Computed values

Compound, Space group, Functional, Volume [Å³ per atom]
NbVW, P3m1, PBEsol, 15.4
MgLu2SiO6, R-3, r2SCAN, 10.1